DFT results

Q: What does LDA give for K2ZrTiO6 (Cm) (+1.6% uniaxial strain along [100], other dimensions held)?
A: The calculated band gap is 2.13 eV.

Task: estimate the HSE06 result for B1 Ga4 In3 Sb8 (P3m1, No. 156).
Answer: calculated band gap 0.00 eV

Q: What does PBEsol+DMFT give for PtRh5Al6 (Cmmm)?
A: The calculated band gap is 0.00 eV.

Q: What does r²SCAN give for Co1 Cu11 (C2/m, No. 12) (+4.5% (010) biaxial strain)?
A: The calculated band gap is 0.00 eV.

Q: What does r2SCAN0 give for Br2 Cl4 Hf1 Rb2 (C2/m, No. 12)?
A: The calculated band gap is 6.02 eV.

Task: estimate the PBEsol+DMFT result for Ag1 I4 V1 (C2, No. 5).
Answer: calculated band gap 0.95 eV

Q: What does LDA give for ordered WSe0.5Te1.5 (Pm, No. 6) (+2.25% (001) biaxial strain)?
A: The calculated band gap is 0.00 eV.

Q: What does LDA give for Al7 Co1 Cu6 (P2/m, No. 10)?
A: The calculated band gap is 0.00 eV.